Zr6AlC4 (P2_1/m), cadmium incorporated on the aluminum sublattice, 1 in every 4 substituted
functional: DFT (r2SCAN)
energy of substitution: 0.95 eV

zinc-blende ZnS, silicon incorporated on the zinc sublattice, 1 in every 16 substituted
functional: DFT (LDA)
remark: doubtful: it includes the strain energy of another functional's geometry
energy of substitution: 2.94 eV